Calculated properties

[DFT (r2SCAN)] N4Na2O12Pd [P21/c, No. 14]: shear modulus = 10.7 GPa, Young's modulus = 28.0 GPa, Poisson ratio = 0.30, density = 2.68 g/cm³, hydrostatic bulk modulus = 23.6 GPa, universal anisotropy index = 0.89
[r2SCAN+rVV10] Ba2OSb2Sr2 [I4/mmm, No. 139]: bulk modulus = 43 GPa